First-principles data

optB88-vdW//r²SCAN+rVV10 gives the reaction BuSH → SBu* + H* (by S-H scission; BuSH = butanethiol) on bare Cu(111) (0.88 nm² cell) (remark: r2SCAN+rVV10 missed its lab check on barriers) an ETS − EIS, with the adsorbed state as initial state (IS) of 0.56 eV and an energy of the transition state with respect to the separated reactants of -0.44 eV. r2SCAN gives an O atom (neighbours Ga at 1.84 Å (which has 3 O), Ga at 1.89 Å (4 O), Ga at 1.99 Å (5 O); 2.83 Å from the defect) at an O vacancy (charge +1; the missing O was bonded to 3 Ga; nearest metals Ga at 1.8 Å, Ga at 1.8 Å, Ga at 2.0 Å, Ga at 3.3 Å and Ga at 3.5 Å) in amorphous ternary oxide containing indium and gallium in a mole ratio of 1 to 5 (remark: a learned potential made the glass; this form is never the stable one in HSE06) a s-channel spin population in the atom's projector augmented-wave sphere of 0.006 electrons and a p component of the local spin magnetization in the PAW sphere of 0.047 electrons. scalar-relativistic r²SCAN gives a two-atom system of uncharged Ar and Se in free space (different orbitals for different spins, lowest state found) a net number of unpaired electrons at 0.5 Å of 4, a net number of unpaired electrons at 0.6 Å of 4, a net number of unpaired electrons at 0.7 Å of 4, a net number of unpaired electrons at 0.8 Å of 0.00, a net number of unpaired electrons at 0.9 Å of 0.00 and a net number of unpaired electrons at 1 Å of 0.00. rev-vdW-DF2//r²SCAN+rVV10 predicts that the reaction H* + H* → H2(g) (recombinative desorption) at an adatom and the nearest rest atom (Ge-H and Ge-H) on Si(111)-2×2 with adatoms, otherwise clean (1.54 nm² surface cell) (remark: not checked against measurements; includes a rearrangement after desorption) has an energy of desorption of the gaseous product of -0.52 eV. r2SCAN predicts that an Rh atom dissolved interstitially in amorphous Ti₄₂C₁₇N₄₁ (largest-void insertion with ionic relaxation, mean of the per-site values) (remark: not checked against measurements; a learned potential made the glass) has an incorporation energy with respect to bulk Rh of 0.24 eV. HSE06+rVV10 on r²SCAN+rVV10 geometries predicts that lone Sc atom on a substrate-free pristine 1H-WS₂ single layer (remark: not checked against measurements; assumes that the spin changes freely) has a through-sheet diffusion barrier from where the atom lands of 3.46 eV. r2SCAN gives tetragonal CaZn₁₁ [I4₁/amd] (structure optimized with r2SCAN) a ballistic conductance per unit area across the (001) plane of 0.287 ×10¹⁵ S/m², a ballistic conductance per unit area across the (100) plane of 0.335 ×10¹⁵ S/m², a ballistic conductance per unit area across the (110) plane of 0.329 ×10¹⁵ S/m², a ballistic conductance per unit area across the (101) plane of 0.314 ×10¹⁵ S/m² and a ballistic conductance per unit area across the (111) plane of 0.323 ×10¹⁵ S/m². r2SCAN predicts that an In atom (bonded to 5 O at 2.06 to 2.33 Å) in amorphous ternary oxide containing indium and gallium in a mole ratio of 3 to 1 (melt-quench model no. 4, without defects) (remark: such values missed their lab check, which had only other elements; a learned potential made the glass) has a ¹¹⁵In nuclear quadrupole coupling constant (C_Q) of 404 MHz and an asymmetry parameter η of the electric field gradient tensor of 0.06.